Q: What does GGA-PBEsol give for randomly placed W atoms on Ni sites in NiSi2 (Fm-3m) (12.1 per 100 lattice sites, or 36% of the Ni sites) (remark: many defects may have changed form on relaxing; a cell changed shape, which a film might not allow; not fully relaxed)?
A: The atomic RMSD from ideal lattice sites is 0.36 angstrom and the maximum principal strain of any cell against the equal-volume ideal crystal, uncertainty up to 2 percentage points is 4.0 %.

Q: What does optB88-vdW//rev-vdW-DF2 give for the reaction TiI4(g) + 3/2 (CH3)3CNH2(g) → TiN(s) + CH3C(CH2)CH3(g) + 1/2 CH3C(CH3)NH(g) + 1/2 CH3I(g) + 7/2 HI(g) (remark: this method missed its lab check, putting depositions too far uphill)?
A: The ΔE_elec of reaction is 2.88 eV, the ΔG at 200 °C with each gas at 1 bar is 0.30 eV, the ΔG at 300 °C with each gas at 1 bar is -0.12 eV and the ΔG at 400 °C with each gas at 1 bar is -0.53 eV.

Task: estimate the PBEsol on r2SCAN geometries result for Taᵢ in hexagonal palladium silicide (Pd₂Si) (P6̄2m, hexagonal) (remark: not checked against measurements).
Answer: E_sol(Ta) vs. bulk Ta 1.52 eV

Task: estimate the GGA-PBEsol result for cubic aluminum arsenide (AlAs) (F4̄3m, cubic) (tensile loading in the [210] direction, uniaxial stress state) (remark: the same calculation in r2SCAN missed its lab check).
Answer: ideal tensile strength (ITS, first local maximum in true stress) 13.6 GPa

Q: What does HSE06+rVV10 on r2SCAN+rVV10 geometries give for 1T-PtS₂ monolayer, free-standing, with adjacent upper-face and lower-face S vacancies at minimum separation and one Y atom (remark: the same calculation in r2SCAN+rVV10 missed its lab check; the empty opening is metastable)?
A: The saddle-point energy for permeation relative to the free atom is -6.09 eV and the E_TS for penetration vs. adatom on the pristine sheet is -1.10 eV.

Task: estimate the GGA-PBEsol result for diffusion of the pair of substitutional P and a vacancy on Si sites along the coincidence interface of tetragonal WSi2(110) with Ti-terminated TiN(111) (lattices matched 4:9 by surface cells, in-plane rotation 0.2°, TiN lattice strained to fit by 1.2% and 0.4%) (remark: the same calculation in r2SCAN missed its lab check; an idealized interface).
Answer: E_m along [1̄11] 2.63 eV, in-plane diffusion barrier normal to [1̄11] 2.63 eV, lowest-direction migration energy relative to bulk 1.67 eV and migration barrier in the easiest direction minus the bulk's, plus the segregation energy 0.50 eV

Task: estimate the PBEsol on HSE06 geometries result for the La(Hf)-La(Zr) complex in HZO (HfZrO₄) (Pc, monoclinic) (polar orthorhombic phase, Hf and Zr in alternate (001) planes, charge -1, spin 1/2, about C1 symmetry, nucleus: Hf with 7 O at 2.11 to 2.15 Å, 2.14 Å from the atom with the most spin) (remark: this charge is never the stable one; the defect's images may have set the spin's place).
Answer: net spin within the atom's Voronoi cell -0.006 electrons

Task: estimate the G0W0@ωB97X-D3(BJ)//ωB97X-D3(BJ) result for gaseous SiClI3 (name: chlorotriiodosilane) (remark: not checked against measurements).
Answer: E_B of occupied level 8 (numbered from the HOMO, degenerate levels grouped) 21.5 eV, E_B of occupied level 9 (numbered from the HOMO, degenerate levels grouped) 22.5 eV and E_B of occupied level 10 (numbered from the HOMO, degenerate levels grouped) 26.0 eV

Q: What does r²SCAN give for an Ga atom inserted into amorphous La₂Si₂O₇ (charge state q = +3, arithmetic mean over cells) (remark: not checked against measurements; a learned potential made the glass; a lower path may be missing)?
A: The migration barrier over 10 Å from the lowest-energy site is 3.36 eV.

Q: What does rev-vdW-DF2 give for *CH₃CH₂OH → *CH₂CH₂OH + *H on CH₂CHCHCH₂*-precovered Mo(110), 1.8 CH₂CHCHCH₂* nm⁻² (1.12 nm² surface supercell) (remark: not checked against measurements; the layer has a lower arrangement that the search missed)?
A: The ΔE_r (each adsorbed species calculated separately) is -0.57 eV.

Q: What does ωB97M-V/C-PCM//B3LYP-D4 give for Si-O bond breaking by H₃PO₄(aq) in SiO₂ modeled as a Si(OSiH₃)F₂-OSiH₃ cluster (with 2 extra explicit water molecules and 1 M etchant, via an associative route) (remark: this method missed its lab check; in ωB97M-V/SMD it lies below a neighboring minimum, so is no barrier from that side)?
A: The activation free energy from the separated reactants to the first transition state (Si–O bond formation) at 25 °C is 31.1 kJ mol⁻¹ and the relative free energy of the second transition structure (H transfer) at 25 °C, with the sum of the isolated reactants set to zero is 57.5 kJ mol⁻¹.

Task: estimate the ωB97M-V//ωB97X-D3(BJ) result for Rh(CH₂CHCH₂)₃ + GeH₄ → RhH(CH₂CHCH₂)₂ + GeH₃CH₂CHCH₂ (gas-phase ligand exchange).
Answer: Eckart tunneling correction factor for the highest transition state at 100 °C 1, Eckart tunneling correction factor for the highest transition state at 200 °C 1, Eckart tunneling correction factor for the highest transition state at 300 °C 1 and Eckart tunneling correction factor for the highest transition state at 400 °C 1

Task: estimate the transition-state theory with Eckart tunneling on ωB97M-V//ωB97X-D3(BJ) (ωB97X-V for some structures) result for RuCl₄ + Si₂H₆ → RuHCl₃ + SiH₃SiH₂Cl (gas-phase ligand exchange) (remark: not checked against measurements; a ground state's spin is unsure; a lower saddle may exist).
Answer: base-10 logarithm of the high-pressure-limit probability of reaction per collision at 100 °C -12.4, base-10 logarithm of the high-pressure-limit probability of reaction per collision at 200 °C -10.8, base-10 logarithm of the high-pressure-limit probability of reaction per collision at 300 °C -9.7 and base-10 logarithm of the high-pressure-limit probability of reaction per collision at 400 °C -8.9

Task: estimate the LAK on r2SCAN geometries result for a Ga atom (bonded to 4 O; 2.56 Å from the defect) at interstitial H (charge -1; as a hydroxyl; nearest metals Zn at 2.5 Å, Ga at 2.5 Å, Ga at 2.6 Å, Ga at 2.6 Å and Ga at 2.8 Å) in amorphous GaZnO_x (Ga/Zn = 5/1) (remark: such values missed their lab check; a learned potential made the glass; metals trap two of the electrons; the sign means little, as η is near 1).
Answer: gallium-71 quadrupolar coupling C_Q 17.9 MHz

Q: What does HSE06 on r2SCAN geometries give for a Ga atom (bonded to 5 O; 2.84 Å from the defect) at an O vacancy holding one H (charge +1; as H on metal; the missing O was bonded to 2 In and 2 Ga; nearest metals In at 1.9 Å, Ga at 2.0 Å, In at 2.1 Å, Ga at 2.9 Å and Ga at 3.6 Å) in amorphous InGaO_x (In/Ga = 2/1) (remark: such values missed their lab check; a learned potential made the glass; includes a lasting rearrangement of the glass; the sign means little, as η is near 1)?
A: The gallium-71 quadrupolar coupling C_Q is 18.7 MHz.

Q: What does BEEF-vdW on rev-vdW-DF2 geometries give for an ordered monolayer of the carboxylic acid C7H6O2 (R-COOH → RCOO* + H*, R = phenyl, H* on a surface anion) on uncoated beta-Ga₂O₃(010) (packing density 4.37 molecules/nm², 3 per supercell) (remark: this kind of calculation missed its lab check; such changes were mostly too negative)?
A: The vacuum level shift ΔE_vac on coating, excluding band bending is -2.09 eV.